We ran r2SCAN+rVV10 on GaV$_{2}$Te$_{4}$ [C2/m] and found that its density of states at the Fermi level is 0.34 per eV per atom. When Sc$_{2}$Ir$_{6}$P [Fm-3m] is calculated with r²SCAN, the ε$_{1}$ at 633 nm is 13 and the optical dielectric constant (imaginary part, 633 nm) is 33. We ran r²SCAN on TiMo$_{2}$Sn [Ama2] (remark: metallic, and in good metals electrons carry most of the heat) and found that its K/G is 2.15, its longitudinal wave speed c$_{L}$ is 5.94 km s⁻¹, its transverse acoustic velocity is 3.18 km s⁻¹, its average sound velocity is 3.56 km s⁻¹, its Debye temperature θ$_{D}$ is 414 K and its lower limit of lattice thermal conductivity is 1.0 W/m-K. When Ca7Rh20B14 [Fmmm] is calculated with r²SCAN, the Im ε$_{inter}$ at ħω = 0.5 eV is 50, the Im ε$_{inter}$ at ħω = 0.75 eV is 28, the Im ε$_{inter}$ at ħω = 1 eV is 32, the Im ε$_{inter}$ at ħω = 1.25 eV is 25, the Im ε$_{inter}$ at ħω = 1.5 eV is 20 and the Im ε$_{inter}$ at ħω = 2 eV is 17.